Q: What does LDA give for corundum-type rhodium sesquioxide?
A: The a is 5.067 Å and the unit cell dimension c is 13.681 Å.
In the lab, Rh2O3 (R-3c) shows a = 5.11, c = 13.82 Å (corundum type).